{"compound": "NbW₄CrN₆", "space_group": "P6̄m2, hexagonal", "system": "without spin polarization", "method": "PBEsol", "remark": "doubtful: the cells may be in different spin or electronic states, so their differences needn't come from the stated change", "total energy with respect to the ferromagnetically initialized calculation [meV per Cr atom]": 4.19}
{"compound": "CrPt₉Ag₂", "space_group": "P4/mmm, tetragonal", "system": "without spin polarization", "method": "HSE03", "remark": "doubtful: it includes the strain energy of another functional's geometry", "total energy with respect to the ferromagnetically initialized calculation [meV per Cr atom]": 2116}
{"compound": "RaCrS₂", "space_group": "P4/nmm, tetragonal", "system": "magnetic moments reversed on every other (110) plane", "method": "HSE03", "remark": "doubtful: it includes the strain energy of another functional's geometry", "total energy with respect to the ferromagnetically initialized calculation [meV per Cr atom]": 23.11}
{"compound": "SrCrF₄", "space_group": "I4/mcm, tetragonal", "system": "without spin polarization", "method": "LDA+U", "remark": "doubtful: it includes the strain energy of another functional's geometry", "total energy with respect to the ferromagnetically initialized calculation [meV per Cr atom]": 3732}
{"compound": "RbLi₂CrO₄", "space_group": "I4̄2m, tetragonal", "system": "magnetic moments reversed on every other (110) plane", "method": "LDA+U", "remark": "doubtful: it includes the strain energy of another functional's geometry", "total energy with respect to the ferromagnetically initialized calculation [meV per Cr atom]": -0.97}
{"compound": "La3Cr2N6", "space_group": "I4/mmm", "system": "spins alternating (100) planes", "method": "MS-PBEl", "remark": "doubtful: it includes the strain energy of another functional's geometry", "total energy with respect to the ferromagnetically initialized calculation [meV per Cr atom]": -2.08}
{"compound": "Cr₂Ga₂SeS₅", "space_group": "Cm, monoclinic", "system": "without spin polarization", "method": "LDA", "remark": "doubtful: it includes the strain energy of another functional's geometry", "total energy with respect to the ferromagnetically initialized calculation [meV per Cr atom]": 318.1}
{"compound": "Cs₂LiCrH₆", "space_group": "P3̄m1, trigonal", "system": "magnetic moments reversed on every other (101̄0) plane", "method": "vdW-DF2", "remark": "doubtful: it includes the strain energy of another functional's geometry", "total energy with respect to the ferromagnetically initialized calculation [meV per Cr atom]": -0.21}
{"compound": "BaAgCrTe₃", "space_group": "P2₁/m, monoclinic", "system": "without spin polarization", "method": "PBEsol", "total energy with respect to the ferromagnetically initialized calculation [meV per Cr atom]": 1222}
{"compound": "CrPt₆Au", "space_group": "P4/mmm, tetragonal", "system": "without spin polarization", "method": "mBEEF", "remark": "doubtful: it includes the strain energy of another functional's geometry", "total energy with respect to the ferromagnetically initialized calculation [meV per Cr atom]": 979.8}
{"compound": "CrAl₄", "space_group": "I4/m, tetragonal", "system": "without spin polarization", "method": "HSE06", "remark": "doubtful: it includes the strain energy of another functional's geometry", "total energy with respect to the ferromagnetically initialized calculation [meV per Cr atom]": 195.9}
{"compound": "CrZr₂NbN₄", "space_group": "I4̄m2, tetragonal", "system": "without spin polarization", "method": "RPA@PBEsol", "remark": "doubtful: it includes the strain energy of another functional's geometry", "total energy with respect to the ferromagnetically initialized calculation [meV per Cr atom]": 347.0}
{"compound": "ScCrO₄", "space_group": "I4₁/amd, tetragonal", "system": "without spin polarization", "method": "LDA", "remark": "doubtful: it includes the strain energy of another functional's geometry", "total energy with respect to the ferromagnetically initialized calculation [meV per Cr atom]": 98.36}
{"compound": "Cs₂CrClBr₅", "space_group": "I4mm, tetragonal", "system": "magnetic moments reversed on every other (001) plane", "method": "AM05", "remark": "doubtful: it includes the strain energy of another functional's geometry", "total energy with respect to the ferromagnetically initialized calculation [meV per Cr atom]": 13.12}
{"compound": "Sr2Cr3As2O2", "space_group": "I4/mmm", "system": "no spin", "method": "vdW-DF-cx", "remark": "doubtful: it includes the strain energy of another functional's geometry", "total energy with respect to the ferromagnetically initialized calculation [meV per Cr atom]": 255.1}
{"compound": "Cr2Te2BrI", "space_group": "Pmm2", "system": "spins alternating (010) planes", "method": "LDA", "remark": "doubtful: it includes the strain energy of another functional's geometry", "total energy with respect to the ferromagnetically initialized calculation [meV per Cr atom]": 79.72}
{"compound": "CrIn₂Se₂S₂", "space_group": "Imma, orthorhombic", "system": "magnetic moments reversed on every other (110) plane", "method": "vdW-DF2", "remark": "doubtful: it includes the strain energy of another functional's geometry", "total energy with respect to the ferromagnetically initialized calculation [meV per Cr atom]": 51.67}
{"compound": "Cr2Pd3Pt5", "space_group": "Pm", "system": "no spin", "method": "LDA", "remark": "doubtful: it includes the strain energy of another functional's geometry", "total energy with respect to the ferromagnetically initialized calculation [meV per Cr atom]": -243.7}
{"compound": "CrGaSe₃", "space_group": "P2₁/m, monoclinic", "system": "without spin polarization", "method": "HSE06", "remark": "doubtful: it includes the strain energy of another functional's geometry", "total energy with respect to the ferromagnetically initialized calculation [meV per Cr atom]": 2615}
{"compound": "NaCrHfTe₄", "space_group": "Cm, monoclinic", "system": "magnetic moments reversed on every other (010) plane", "method": "r²SCAN+rVV10", "remark": "doubtful: it includes the strain energy of another functional's geometry", "total energy with respect to the ferromagnetically initialized calculation [meV per Cr atom]": -0.48}
{"compound": "Cs₂PbCrCl₆", "space_group": "Fm3̄m, cubic", "system": "without spin polarization", "method": "rMS-RPBEl", "remark": "doubtful: it includes the strain energy of another functional's geometry", "total energy with respect to the ferromagnetically initialized calculation [meV per Cr atom]": 2825}
{"compound": "Cr2ZrS4", "space_group": "C2/m", "system": "no spin", "method": "vdW-DF2", "remark": "doubtful: it includes the strain energy of another functional's geometry", "total energy with respect to the ferromagnetically initialized calculation [meV per Cr atom]": 681.8}
{"compound": "CrHfF6", "space_group": "I4/mmm", "system": "spins alternating (101) planes", "method": "PBEsol+U", "remark": "doubtful: it includes the strain energy of another functional's geometry", "total energy with respect to the ferromagnetically initialized calculation [meV per Cr atom]": 0.04}
{"compound": "CrPtF₆", "space_group": "P1̄, triclinic", "system": "without spin polarization", "method": "HSE06", "remark": "doubtful: it includes the strain energy of another functional's geometry", "total energy with respect to the ferromagnetically initialized calculation [meV per Cr atom]": 2375}